Calculated properties

Formula  Space group  Case  Method  Remark  Result
uncovered (0001) face of ruthenium  -  intact adsorbed SiMe2(NMe2)2, at a coverage of 0.99/nm²  r²SCAN on r²SCAN+rVV10 geometries  -  work function with the adsorbate 3.01 eV
a-In–Ga–Zn–O with cation ratio In:Ga:Zn = 2:1:2  -  Zn atom (bonded to 4 O; 3.59 Å from the defect) at interstitial H (charge -1; as H on metal; nearest metals Zn at 1.7 Å, In at 1.8 Å, In at 2.4 Å, In at 3.1 Å and Zn at 3.6 Å)  HSE06 on r²SCAN geometries  such values missed their lab check; a learned potential made the glass; usually not the lowest form at this charge  quadrupole coupling C_Q of ⁶⁷Zn -24.8 MHz
amorphous Al2O3 with 7.2 OH per nm²  -  reaction BCl3 → BCl2* + Cl*, 1.11 nm² cell, gas at 10 Pa  transition-state theory on optB88-vdW//r²SCAN+rVV10  r2SCAN+rVV10 missed its lab check on sticking probabilities; includes a surface proton's move; one patch of a glass that a learned potential made; other bonds change too; the product can fall back, so it assumes a further step that takes 1 s; the slab has a lower form  log10 of the net rate per site in s⁻¹, ignoring competing reactions (150 °C) -3.4; log10 of the net rate per site in s⁻¹, ignoring competing reactions (250 °C) -2.7; log10 of the net rate per site in s⁻¹, ignoring competing reactions (350 °C) -2.7; log10 of the net rate per site in s⁻¹, ignoring competing reactions (450 °C) -3.9
Al3Ta  I4/mmm  0.2 at.% excess Al, D022 structure  r²SCAN + dilute-defect thermodynamics  this method missed its lab check on diffusion in compounds; a lower path may exist  effective activation energy at 300 °C of diffusion by the divacancy, formation plus migration (along c) 5.69 eV